Compound  Space group  System  Method  Remark  Result
Zr₄Zn₃Al  P4/mmm, no. 123  -  SevenNet-l3i5 (machine-learned potential)  -  E_f -0.34 eV atom⁻¹
Pb₂SnBr₆  R-3m, no. 166  point defect Ga(Sn), site fraction 1/4  rVV10  doubtful: the moment doesn't fit the electron count, so bands are partly filled on this k-mesh  calculated largest gap near EF 1.075 eV; calculated HOMO-LUMO gap 0.000 eV
Ti₂RuCoSi₂  Pmn2₁, no. 31  -  GGA-PBEsol  -  calculated VBM–CBM gap 0.00 eV
Zr2TiGa2  P4/mbm  -  PET-OMat-S (machine-learned potential)  -  E_f -0.50 eV atom⁻¹
Rb2PdSSe  Imm2  neutral Rb vacancy, 35-atom cell, from the pure elements  HSE  doubtful: it includes the strain energy of another functional's geometry  E_form 2.76 eV
YLuGe₂O₇  C2, no. 5  point defect V(Ge)[0], simulation box of 33 atoms  DD-RSH-CAM  doubtful  calculated largest gap near EF 4.665 eV
yttrium fluoride  P-3c1, no. 165  point defect Liᵢ[0], simulation box of 24 atoms  DFT-LDA  -  net spin magnetization integrated over the cell 0.958 μB; largest on-site spin moment 0.128 μB
SnSi₄Ge₅  R3m, no. 160  point defect V(Ge)[0] (site 2 of 5), 30-atom cell, chemical potentials of the pure elements  optB88-vdW  doubtful: it includes the strain energy of another functional's geometry  E_form 2.00 eV
CrB-type nickel monoboride  -  point defect V(B)[0], in the boron-rich limit, using a cell of 24 atoms  DFT-LDA  -  E_form 0.26 eV
TiNbGe₂Si₂  C2, no. 5  (100) surface plane, 8.5 Å thick film  rev-vdW-DF2  -  density of states within about 0.2 eV of the Fermi energy 0.539 states/eV per atom
Hg₇Se₂Te₅  P1, no. 1  point defect Cl(Te) (site 2 of 5), site fraction 1/10  r²SCAN  doubtful: the cells may differ in a second way, such as a distortion that only some of them made, so their differences needn't come from the stated change  average of the 4 shortest interatomic distances from the doping site 3.093 Å
Pt3Ni  I4/mmm  (100) surface, 7.7 Å film  HSE  doubtful: it includes the strain energy of another functional's geometry  surface energy per unit area 1.87 J/m^2
Ba₈CuGa₂  C2/m, no. 12  -  r2SCAN+SOC  -  density of states within about 0.4 eV of the Fermi energy 0.952 states/eV per atom
palladium silicide  Fm-3m, no. 225  -  HSE  -  density of states within about 0.4 eV of the Fermi energy 0.393 states/eV per atom
ScMnFe₂C  P4/mmm, no. 123  point defect B(C), site fraction 1/8  GGA-PBEsol  -  density of states within about 0.4 eV of the Fermi energy 0.997 states/eV per atom; net spin magnetization integrated over the cell 0.000 μB; largest on-site spin moment 1.534 μB
Cu2HgGeS3Se  Cm  (010) surface, 11.7 Å film  TM  -  valence band maximum below the vacuum level 5.47 eV